Calculated properties

[r2SCAN meta-GGA] YAcNa₂Te₄ [P2/m, No. 10] (remark: doubtful): mean electron mass = 0.48 electron masses
[MS0] Zn₃MgSe₂Te₂ [Cm, No. 8]: mean electron mass = 0.16 electron masses
[HSE06+D3(BJ)] InGaBi2S2 [Cm]: mean electron mass = 0.15 electron masses
[DFT-LDA] Sn₃HfSSe₇ [P3m1, No. 156]: mean electron mass = 0.46 electron masses
[DFT (PBEsol)] BiBaNa [F-43m, No. 216]: mean electron mass = 0.15 electron masses
[DFT-LDA] ZnRbSbI₆ [P312, No. 149]: mean electron mass = 1.18 electron masses
[rev-vdW-DF2] Ga₂Li₂Se₃S [C2, No. 5]: mean electron mass = 0.25 electron masses
[DFT-LDA] Sr₄N₂HI [R-3m, No. 166]: mean electron mass = 0.72 electron masses
[HSE06 hybrid DFT] Al₂LuN₃ [Imm2, No. 44]: mean electron mass = 0.47 electron masses
[DFT (PBEsol)] RhLi₂O₂F [P-3m1, No. 164]: mean electron mass = 1.31 electron masses
[HISS] KIBr₂ [P6₃/mmc, No. 194]: mean electron mass = 0.65 electron masses
[r2SCAN meta-GGA] PbIn₂HgBr₄ [C2/m, No. 12]: mean electron mass = 0.36 electron masses
[MS2] LaPO₃ [R3m, No. 160] (remark: doubtful): mean electron mass = 2.30 electron masses
[rMS-RPBEl] AlInTe₃ [Cc, No. 9]: mean electron mass = 0.28 electron masses
[r2SCAN+D3(BJ)] Al₂Ga₂P₃Sb [C2, No. 5] (remark: doubtful): mean electron mass = 0.30 electron masses
[DFT (PBEsol)] NiPtZr₂Ge₂ [P-4m2, No. 115]: mean electron mass = 0.74 electron masses